Relaxed structures from a DFT study of an In dangling bond (backed by two As and one O) near the interface of Al2O3 on In-terminated InAs(001)

They can include metastable forms and reference structures, such as a clean host or a free molecule. Learned potentials proposed many of the starting structures, and made any amorphous part.

A reaction's end (Al62As40H3In48O104, charge +1), relaxed in r2SCAN:
257
Lattice="12.2171 0 0 0 12.2171 0 -0.1269 -0.2775 28.9809" pbc="T T T"
In 3.279 5.515 0.019
O 10.166 9.991 0.012
In 5.85 2.639 0.161
In 2.663 0.109 0.316
In 8.934 6.118 0.466
In 6.32 8.758 0.501
In 11.954 8.969 0.486
In 9.328 11.794 0.674
As 1.404 4.218 1.428
H 6.598 3.874 1.684
As 4.475 7.328 1.655
As 1.447 10.529 1.781
As 10.803 1.334 1.892
As 4.357 1.419 1.878
As 10.61 7.35 2.04
As 7.436 10.604 1.975
As 7.691 4.711 2.319
In 0.072 5.791 3.247
In 3.012 8.953 3.218
In 2.859 3.05 3.32
In 9.22 2.845 3.41
In 9.075 9.023 3.387
In 0.057 12.046 3.461
In 5.94 12.121 3.451
In 5.896 6.134 3.584
As 1.505 7.427 4.792
As 1.521 1.427 4.928
As 7.566 1.396 4.885
As 4.422 4.448 4.938
As 10.728 4.404 4.896
As 4.453 10.488 4.866
As 10.641 10.535 4.894
As 7.553 7.593 4.992
In 6.031 2.927 6.416
In 9.121 5.954 6.366
In 12.169 8.944 6.36
In 3.004 12.061 6.424
In 9.091 12.058 6.419
In 12.17 2.884 6.475
In 2.954 5.999 6.486
In 6.027 9.094 6.495
As 4.537 1.366 7.942
As 10.596 1.379 7.949
As 7.577 4.457 7.907
As 10.628 7.457 7.925
As 1.446 10.524 7.888
As 1.445 4.434 7.989
As 4.542 7.5 7.973
As 7.566 10.595 8.005
In 3.028 9.081 9.438
In 12.131 12.039 9.427
In 2.993 2.889 9.466
In 9.071 2.929 9.463
In 6.063 5.946 9.499
In 12.087 5.91 9.509
In 9.093 8.989 9.457
In 6.053 12.124 9.551
As 1.506 7.474 10.846
As 1.42 1.368 10.963
As 4.542 4.367 10.995
As 7.59 7.47 11.019
As 10.622 10.532 10.956
As 4.49 10.605 11.034
As 7.572 1.464 11.054
As 10.57 4.38 11.079
In 2.968 5.946 12.397
In 0.035 8.998 12.358
In 6.025 9.009 12.505
In 9.118 12.09 12.479
In 2.964 -0.042 12.559
In 12.107 2.802 12.574
In 9.107 5.982 12.621
In 6.022 2.913 12.66
As 4.39 7.5 13.915
As 10.834 7.502 13.9
As 7.496 10.659 13.935
As 1.446 4.426 13.963
As 1.413 10.57 13.969
As 10.659 1.221 14.19
As 4.461 1.387 14.216
As 7.472 4.534 14.203
In 9.207 9.149 15.159
In 8.781 2.59 15.376
In 3.189 3.287 15.523
In 0.006 5.938 15.521
In 2.931 9.138 15.52
In 5.737 6.002 15.64
H 8.23 7.708 15.639
In 12.008 11.666 15.723
In 5.89 11.878 15.716
O 7.2 1.332 16.004
O 4.735 10.089 16.12
O 10.997 9.898 16.259
O 4.011 5.012 16.504
O 10.88 5.111 16.739
O 6.38 7.542 16.934
O 1.384 6.709 16.982
O 3.768 7.705 17.14
O 1.181 0.072 17.219
Al 5.16 8.764 17.216
O 2.385 2.613 17.333
O 8.295 9.807 17.262
O 8.925 2.672 17.424
O 1.738 9.629 17.472
Al 3.029 6.099 17.571
O 9.742 7.726 17.589
Al 7.952 8.065 17.582
Al 9.791 5.948 17.731
Al 7.252 1.362 17.774
O 11.454 1.785 17.792
O 8.139 5.343 17.808
Al 10.734 9.194 17.849
O 6.001 0.081 17.936
Al 0.923 1.683 17.92
Al 1.324 8.073 18.121
O 8.652 0.464 18.444
Al 1.847 11.144 18.383
Al 8.661 10.956 18.524
Al 8.201 3.788 18.567
O 5.7 9.628 18.608
Al 9.974 1.759 18.707
O 6.713 2.793 18.738
O 10.423 10.667 18.795
O 2.608 4.877 18.943
O 11.994 8.46 18.911
O 3.414 11.474 18.931
Al 2.934 3.137 18.954
Al 5.092 11.241 18.989
O 2.412 7.359 19.309
O 7.567 7.711 19.317
O 5.509 5.131 19.439
O 10.014 5.89 19.475
O 1.592 2.126 19.585
O 9.192 3.053 19.861
Al 6.371 6.512 19.891
O 0.773 11.531 19.875
O 8.032 10.232 19.956
O 4.222 2.643 20.089
Al 5.788 3.544 20.055
Al 11.18 11.522 20.145
Al 6.567 9.167 20.192
O 10.6 0.946 20.307
O 0.225 6.187 20.34
Al 1.94 5.709 20.408
O 5.265 7.831 20.356
O 11.539 3.399 20.48
Al 11.124 5.046 20.528
Al 3.554 7.922 20.532
Al 11.636 7.831 20.563
Al 9.059 6.625 20.826
O 5.544 10.8 20.763
Al 0.831 2.802 21.02
O 9.892 8.169 20.956
O 7.459 6.08 21.241
O 2.975 9.426 21.236
Al 1.529 -0.053 21.405
Al 10.08 2.407 21.358
Al 8.927 9.742 21.427
O 3.096 6.519 21.494
O 10.605 10.545 21.52
O 3.286 0.094 21.625
Al 4.217 1.652 21.641
O 6.675 3.588 21.595
O 1.718 4.235 21.555
O 5.916 1.092 21.672
O 10.105 5.53 21.869
O 7.349 8.819 21.932
Al 4.084 10.663 21.917
O 0.294 8.288 21.968
O 0.819 1.409 22.092
Al 6.596 11.739 22.229
O 8.759 1.685 22.348
O 8.275 11.172 22.353
Al 1.659 9.344 22.508
O 0.846 10.943 22.465
Al 7.065 2.181 22.62
Al 7.086 5.159 22.711
O 3.82 2.708 22.938
O 10.968 2.992 22.93
O 5.283 5.182 23.007
Al 4.037 6.423 22.953
Al 11.419 10.776 23.09
O 4.824 7.933 23.18
O 5.367 10.931 23.168
Al 1.504 4.591 23.328
Al 8.98 0.21 23.441
O 0.13 5.622 23.402
Al 6.538 8.175 23.381
O 10.85 0.228 23.5
O 8.449 4.336 23.518
Al 12.061 1.711 23.63
Al 10.448 4.962 23.572
O 3.015 10.406 23.602
O 7.16 0.588 23.799
Al 0.014 7.44 23.784
O 1.783 8.241 23.847
Al 4.784 3.743 23.909
O 2.839 5.586 24.025
O 7.244 6.641 23.962
O 6.323 2.846 24.22
O 1.074 3.149 24.243
O 11.484 9.389 24.18
O 10.47 6.736 24.287
Al 4.271 11.316 24.437
O 4.525 0.697 25.043
O 6.579 9.091 24.979
O 8.936 11.369 24.96
Al 8.344 3.635 25.123
Al 2.674 9.188 25.064
O 0.631 0.912 25.226
Al 6.505 1.281 25.339
O 10.079 4.141 25.329
O 4.487 4.523 25.543
Al 7.501 10.48 25.541
Al 3.392 5.961 25.703
Al 7.342 6.425 25.746
O 0.361 7.522 25.688
Al 1.319 2.477 25.841
O 3.569 7.762 25.781
O 4.215 10.174 25.785
O 8.163 2.032 25.939
Al 11.985 9.289 25.897
Al 10.471 6.916 26.015
O 1.436 10.16 26.009
O 7.264 4.646 26.14
Al 5.212 8.431 26.17
O 6.465 11.751 26.25
O 11.382 10.941 26.434
Al 0.68 11.795 26.402
O 5.851 6.853 26.536
O 8.767 7.116 26.494
Al 4.072 1.378 26.587
Al 9.701 11.213 26.558
O 2.767 2.392 26.713
O 5.62 2.258 26.797
Al 10.934 4.038 26.841
Al 5.671 4.122 26.759
O 8.448 9.975 26.933
O 0.225 3.166 27
O 2.294 5.644 27.044
O 10.754 8.444 26.952
O 11.387 5.724 27.082
Al 5.12 10.975 27.115
Al 0.759 6.59 27.159
Al 8.758 1.837 27.638
O 9.456 0.225 27.741
O 5.512 9.393 27.721
O 4.073 -0.005 27.753
Al 9.117 8.578 27.756
O 10.126 2.907 27.935
O 0.977 0.369 27.983
H 8.935 4.922 28.032
O 5.029 4.281 28.404
O 1 7.53 28.562
In 12.014 2.093 28.807
O 7.62 1.827 28.928
O 8.026 7.741 28.923

A reaction's end (Al62As40H3In48O104, charge +1), relaxed in HSE06:
257
Lattice="12.2171 0 0 0 12.2171 0 -0.1269 -0.2775 28.9809" pbc="T T T"
In 3.289 5.53 0.027
In 5.846 2.646 0.157
In 2.656 0.103 0.308
In 8.941 6.139 0.494
In 6.333 8.781 0.494
In 11.955 8.967 0.535
In 9.363 11.767 0.677
As 1.419 4.23 1.445
H 6.595 3.901 1.688
As 4.494 7.345 1.663
As 1.453 10.537 1.801
As 10.81 1.337 1.888
As 4.357 1.413 1.867
As 7.46 10.603 1.986
As 10.603 7.365 2.082
As 7.696 4.72 2.33
In 3.023 8.958 3.231
In 2.875 3.046 3.323
In 0.076 5.796 3.262
In 9.222 2.844 3.411
In 9.073 9.033 3.431
In 5.948 12.124 3.443
In 0.06 12.06 3.468
In 5.904 6.143 3.593
As 1.51 7.435 4.8
As 1.527 1.434 4.933
As 7.567 1.399 4.887
As 10.728 4.403 4.9
As 4.429 4.453 4.939
As 4.464 10.498 4.87
As 10.649 10.552 4.911
As 7.551 7.592 5.015
In 6.034 2.932 6.419
In 9.125 5.951 6.378
In 12.175 8.953 6.368
In 3.008 12.066 6.426
In 9.092 12.069 6.43
In 12.173 2.888 6.478
In 2.958 6 6.486
In 6.027 9.1 6.506
As 4.537 1.373 7.944
As 7.578 4.456 7.915
As 10.631 7.462 7.926
As 1.452 10.531 7.894
As 10.6 1.387 7.956
As 1.448 4.437 7.989
As 4.539 7.504 7.977
As 7.568 10.6 8.01
In 3.028 9.083 9.443
In 12.135 12.045 9.431
In 2.992 2.894 9.468
In 9.073 2.932 9.471
In 12.09 5.913 9.507
In 6.063 5.951 9.499
In 9.096 8.992 9.458
In 6.051 -0.088 9.55
As 1.505 7.476 10.847
As 1.421 1.375 10.969
As 4.539 4.376 10.994
As 7.591 7.472 11.016
As 10.626 10.535 10.956
As 4.49 10.611 11.033
As 7.57 1.465 11.054
As 10.574 4.386 11.079
In 2.963 5.948 12.399
In 0.032 8.996 12.356
In 6.03 9.016 12.496
In 9.117 12.091 12.478
In 2.966 -0.037 12.56
In 12.105 2.807 12.578
In 9.106 5.983 12.62
In 6.02 2.92 12.653
As 4.386 7.514 13.902
As 10.834 7.503 13.898
As 7.499 10.659 13.933
As 1.442 4.432 13.967
As 1.42 10.564 13.963
As 10.655 1.222 14.187
As 4.461 1.398 14.213
As 7.471 4.532 14.199
In 9.21 9.151 15.157
In 8.768 2.58 15.378
In 3.178 3.289 15.531
In 0.003 5.946 15.526
In 2.945 9.149 15.52
In 5.724 6.014 15.615
H 8.243 7.711 15.633
In 12.015 11.656 15.708
In 5.89 11.884 15.709
O 7.196 1.329 16.007
O 4.745 10.089 16.115
O 10.986 9.91 16.259
O 4.007 5.021 16.487
O 10.892 5.136 16.755
O 6.388 7.543 16.909
O 1.388 6.716 16.977
O 3.769 7.71 17.13
O 1.163 0.073 17.216
Al 5.168 8.76 17.205
O 2.385 2.612 17.34
O 8.305 9.804 17.268
O 8.921 2.66 17.421
O 1.738 9.63 17.469
Al 3.029 6.105 17.56
O 9.736 7.724 17.596
Al 7.95 8.068 17.584
Al 7.256 1.353 17.775
O 11.455 1.8 17.801
O 8.157 5.332 17.83
Al 9.797 5.951 17.753
Al 10.725 9.195 17.846
O 6.005 0.069 17.925
Al 0.92 1.685 17.927
Al 1.328 8.076 18.121
O 8.655 0.457 18.443
Al 1.844 11.147 18.375
Al 8.662 10.952 18.529
Al 8.205 3.774 18.57
O 5.693 9.62 18.604
Al 9.976 1.755 18.709
O 6.719 2.78 18.745
O 10.421 10.661 18.8
O 2.615 4.882 18.938
O 11.991 8.456 18.903
O 3.413 11.473 18.913
Al 2.932 3.142 18.959
Al 5.089 11.234 18.976
O 2.417 7.362 19.308
O 7.553 7.713 19.31
O 5.531 5.122 19.444
O 10.029 5.901 19.496
O 1.59 2.135 19.589
O 9.199 3.045 19.858
Al 6.378 6.508 19.899
O 0.771 11.538 19.867
O 8.024 10.23 19.956
O 4.224 2.646 20.087
Al 5.795 3.537 20.059
Al 11.179 11.52 20.145
Al 6.563 9.161 20.187
O 10.602 0.943 20.305
O 0.23 6.186 20.342
Al 1.944 5.711 20.404
O 5.265 7.824 20.356
O 11.536 3.399 20.491
Al 11.132 5.046 20.544
Al 3.557 7.919 20.536
Al 11.63 7.825 20.556
Al 9.07 6.619 20.849
O 5.536 10.803 20.752
Al 0.828 2.804 21.026
O 9.889 8.166 20.963
O 7.466 6.078 21.248
O 2.975 9.424 21.234
Al 1.526 -0.049 21.396
Al 10.081 2.4 21.359
Al 8.918 9.74 21.423
O 3.099 6.514 21.491
O 10.594 10.547 21.516
O 3.282 0.1 21.613
Al 4.22 1.655 21.638
O 6.674 3.583 21.602
O 1.713 4.239 21.555
O 5.917 1.094 21.673
O 10.11 5.523 21.882
O 7.345 8.818 21.928
Al 4.077 10.671 21.905
O 0.287 8.287 21.96
O 0.816 1.408 22.091
Al 6.592 11.739 22.22
O 8.757 1.678 22.345
O 0.84 10.942 22.447
O 8.265 11.167 22.352
Al 1.649 9.344 22.494
Al 7.066 2.179 22.627
Al 7.084 5.153 22.714
O 3.822 2.707 22.933
O 10.963 2.985 22.933
O 5.283 5.177 23.012
Al 4.037 6.416 22.952
Al 11.417 10.774 23.079
O 4.826 7.92 23.178
O 5.359 10.933 23.153
Al 1.504 4.591 23.331
Al 8.975 0.203 23.436
O 0.132 5.622 23.413
Al 6.535 8.168 23.375
O 10.844 0.221 23.495
O 8.437 4.328 23.527
Al 12.054 1.706 23.627
Al 10.457 4.962 23.582
O 3.008 10.414 23.596
O 7.16 0.589 23.798
Al 0.016 7.445 23.787
O 1.776 8.249 23.833
Al 4.782 3.738 23.908
O 2.842 5.586 24.029
O 7.243 6.639 23.959
O 6.315 2.84 24.227
O 1.072 3.146 24.239
O 11.486 9.395 24.17
O 10.477 6.738 24.286
Al 4.272 11.309 24.428
O 4.528 0.684 25.043
O 6.573 9.092 24.97
O 8.927 11.367 24.962
Al 8.337 3.638 25.133
Al 2.654 9.196 25.054
O 0.602 0.921 25.231
Al 6.501 1.277 25.338
O 10.071 4.15 25.333
O 4.475 4.513 25.542
Al 7.495 10.476 25.538
Al 3.404 5.973 25.706
Al 7.324 6.42 25.741
O 0.378 7.541 25.685
Al 1.309 2.475 25.837
O 3.555 7.775 25.768
O 4.208 10.171 25.775
O 8.155 2.035 25.944
Al 11.974 9.294 25.887
Al 10.454 6.909 26.009
O 1.422 10.177 26
Al 5.198 8.436 26.148
O 7.251 4.645 26.15
O 6.459 11.745 26.246
O 11.369 10.944 26.438
Al 0.663 11.802 26.404
O 5.819 6.849 26.501
O 8.751 7.101 26.491
Al 4.069 1.359 26.583
Al 9.687 11.209 26.56
O 2.756 2.358 26.699
O 5.608 2.246 26.8
Al 10.939 4.044 26.838
Al 5.658 4.107 26.752
O 10.733 8.444 26.912
O 8.439 9.968 26.93
O 0.236 3.183 27.006
O 2.312 5.68 27.064
O 11.396 5.731 27.063
Al 5.113 10.968 27.102
Al 0.759 6.613 27.156
Al 8.754 1.84 27.641
Al 9.118 8.571 27.743
O 5.504 9.387 27.711
O 4.065 -0.023 27.751
O 9.415 0.211 27.752
O 10.144 2.888 27.916
O 0.968 0.37 27.989
H 9.014 4.935 28.073
O 5.014 4.272 28.396
O 0.966 7.549 28.563
In 12.025 2.11 28.807
O 7.62 1.897 28.926
O 8.027 7.742 28.917
O 10.058 9.698 28.978

A reaction's end (Al62As40H3In48O104, charge +1), relaxed in HSE06:
257
Lattice="12.2171 0 0 0 12.2171 0 -0.1269 -0.2775 28.9809" pbc="T T T"
In 3.298 5.482 0.015
O 10.144 10.007 0.011
In 2.699 0.184 0.31
In 6.118 2.966 0.525
In 6.294 8.799 0.489
In 11.977 9.092 0.458
In 9.258 11.84 0.619
In 8.856 6.395 1.066
As 1.413 4.205 1.445
As 4.467 7.337 1.643
As 1.486 10.592 1.783
As 10.75 1.343 1.888
As 4.413 1.49 1.856
As 7.437 10.614 1.989
As 7.51 4.505 2.128
As 10.787 7.558 2.216
In 3.021 8.971 3.22
In 2.883 3.017 3.334
In 0.135 5.767 3.288
In 9.19 2.912 3.394
In 0.05 12.08 3.441
In 5.915 12.16 3.433
In 5.898 6.05 3.501
In 9.066 9.136 3.507
As 1.531 7.447 4.813
As 1.504 1.435 4.936
As 7.569 1.415 4.874
As 10.719 4.425 4.891
As 4.418 4.454 4.946
As 7.531 7.547 4.937
As 4.463 10.505 4.862
As 10.667 10.611 4.958
In 6.033 2.933 6.413
In 9.113 5.971 6.366
In 12.179 8.957 6.374
In 3 12.067 6.419
In 12.159 2.898 6.473
In 2.976 6.014 6.499
In 6.029 9.072 6.46
In 9.078 12.113 6.452
As 4.53 1.376 7.936
As 7.577 4.466 7.907
As 10.623 7.47 7.921
As 1.452 10.537 7.899
As 10.597 1.412 7.975
As 1.443 4.447 7.979
As 4.552 7.517 7.984
As 7.556 10.588 7.981
In 3.03 9.092 9.445
In 12.133 12.053 9.433
In 2.986 2.899 9.461
In 9.065 2.952 9.481
In 12.086 5.919 9.502
In 6.068 5.954 9.5
In 9.089 9.003 9.452
In 6.045 12.12 9.532
As 1.502 7.481 10.842
As 1.419 1.382 10.969
As 7.56 1.463 11.042
As 4.535 4.379 10.988
As 7.593 7.479 11.017
As 10.62 10.542 10.952
As 4.49 10.617 11.037
As 10.573 4.399 11.085
In 2.961 5.952 12.395
In 0.029 9.003 12.352
In 9.111 -0.119 12.472
In 6.028 9.019 12.497
In 2.962 -0.031 12.562
In 12.101 2.813 12.578
In 6.013 2.919 12.647
In 9.105 5.993 12.627
As 4.383 7.516 13.902
As 10.834 7.513 13.9
As 7.497 10.664 13.932
As 1.443 4.435 13.964
As 1.415 10.569 13.964
As 10.65 1.225 14.184
As 4.457 1.401 14.214
As 7.463 4.534 14.195
In 9.207 9.158 15.159
In 8.762 2.582 15.375
In 3.174 3.291 15.534
In 0.005 5.949 15.522
In 2.941 9.15 15.519
In 5.717 6.013 15.618
H 8.239 7.716 15.63
In 12.01 11.662 15.711
In 5.885 11.884 15.708
O 7.192 1.328 16.006
O 4.741 10.089 16.115
O 10.983 9.915 16.264
O 4.002 5.021 16.493
O 10.882 5.137 16.735
O 6.386 7.543 16.91
O 1.383 6.713 16.982
O 3.767 7.708 17.127
O 1.164 0.07 17.218
Al 5.164 8.759 17.205
O 2.379 2.612 17.341
O 8.3 9.806 17.267
O 8.921 2.659 17.417
O 1.735 9.627 17.469
Al 3.025 6.105 17.569
O 9.733 7.726 17.592
Al 7.947 8.07 17.584
Al 9.79 5.95 17.738
Al 7.251 1.351 17.774
O 11.451 1.789 17.792
O 8.151 5.329 17.823
Al 10.724 9.194 17.848
O 5.999 0.068 17.927
Al 0.916 1.681 17.928
Al 1.325 8.073 18.123
O 8.651 0.457 18.442
Al 1.842 11.142 18.376
Al 8.659 10.951 18.53
Al 8.203 3.772 18.566
O 5.693 9.617 18.604
Al 9.973 1.752 18.704
O 6.713 2.782 18.737
O 10.417 10.658 18.804
O 2.608 4.878 18.945
O 11.991 8.457 18.908
O 3.41 11.465 18.918
Al 2.924 3.138 18.962
Al 5.087 11.23 18.979
O 2.42 7.358 19.305
O 7.556 7.709 19.312
O 5.523 5.125 19.437
O 10.025 5.9 19.48
O 1.583 2.132 19.591
O 9.194 3.039 19.854
Al 6.373 6.508 19.896
O 0.769 11.532 19.87
Al 5.789 3.539 20.05
O 8.02 10.229 19.956
O 4.218 2.646 20.088
Al 11.177 11.516 20.147
Al 6.559 9.162 20.191
O 10.603 0.94 20.301
O 0.229 6.187 20.34
Al 1.938 5.703 20.411
O 5.261 7.823 20.356
O 11.533 3.401 20.466
Al 11.128 5.048 20.531
Al 3.553 7.916 20.538
Al 11.63 7.826 20.561
Al 9.063 6.627 20.826
O 5.531 10.794 20.755
Al 0.814 2.8 21.029
O 9.888 8.171 20.956
O 7.463 6.083 21.242
O 2.969 9.416 21.244
Al 1.526 -0.058 21.398
Al 10.083 2.397 21.352
Al 8.915 9.742 21.424
O 3.091 6.513 21.495
O 10.592 10.546 21.522
O 3.281 0.094 21.618
Al 4.219 1.651 21.638
O 6.68 3.587 21.583
O 1.7 4.232 21.566
O 5.916 1.09 21.657
O 10.112 5.539 21.866
O 7.343 8.817 21.93
Al 4.073 10.665 21.909
O 0.286 8.277 21.972
O 0.822 1.401 22.091
Al 6.585 11.739 22.229
O 8.759 1.683 22.345
O 8.261 11.171 22.35
Al 1.65 9.338 22.514
O 0.838 10.935 22.451
Al 7.064 2.176 22.603
Al 7.082 5.155 22.704
O 3.841 2.702 22.941
O 10.981 2.97 22.908
O 5.281 5.18 22.996
Al 4.029 6.412 22.956
Al 11.415 10.772 23.085
O 4.82 7.918 23.181
O 5.347 10.939 23.158
Al 1.483 4.58 23.343
Al 8.971 0.207 23.435
O 0.113 5.616 23.421
Al 6.531 8.167 23.378
O 10.844 0.219 23.501
O 8.46 4.36 23.507
Al 12.06 1.695 23.624
Al 10.426 4.978 23.572
O 3.002 10.401 23.604
O 7.148 0.59 23.787
Al 0 7.439 23.778
Al 4.798 3.745 23.907
O 1.765 8.239 23.857
O 2.829 5.575 24.028
O 7.237 6.638 23.969
O 6.357 2.872 24.194
O 11.484 9.386 24.172
O 1.06 3.136 24.264
O 10.452 6.746 24.284
Al 4.258 11.317 24.435
O 6.584 9.097 24.964
O 8.934 11.36 24.953
O 4.504 0.684 25.061
Al 8.32 3.631 25.097
Al 2.673 9.182 25.061
O 0.642 0.879 25.217
Al 6.495 1.289 25.332
O 10.066 4.141 25.305
O 4.498 4.541 25.538
Al 7.499 10.48 25.536
Al 3.383 5.958 25.705
Al 7.332 6.418 25.748
O 0.328 7.501 25.688
Al 1.317 2.432 25.848
O 3.572 7.755 25.774
O 4.217 10.161 25.774
O 8.177 2.024 25.899
Al 11.985 9.279 25.885
Al 10.486 6.911 26.01
O 1.435 10.14 26.015
O 7.266 4.639 26.16
Al 5.212 8.446 26.154
O 6.466 11.747 26.23
O 11.391 10.922 26.432
Al 0.688 11.778 26.413
O 5.873 6.892 26.544
O 8.778 7.048 26.54
Al 9.712 11.205 26.539
Al 4.104 1.397 26.621
O 5.642 2.261 26.715
O 2.763 2.379 26.721
Al 10.928 4.014 26.803
Al 5.665 4.064 26.75
O 10.735 8.445 26.934
O 8.452 9.969 26.929
O 0.162 3.069 26.996
O 2.286 5.662 27.061
O 11.379 5.696 27.081
Al 5.116 10.992 27.095
Al 0.741 6.593 27.17
Al 8.736 1.827 27.6
O 4.057 -0.018 27.744
O 9.533 0.253 27.701
O 5.516 9.415 27.711
Al 9.123 8.572 27.765
O 10.009 3.02 27.943
H 8.828 5.516 27.898
O 0.97 0.361 27.995
H 8.973 4.858 28.268
O 5.02 4.277 28.384
O 0.938 7.574 28.545
O 7.566 1.633 28.842
In 11.959 2.07 28.816
O 8.021 7.728 28.948
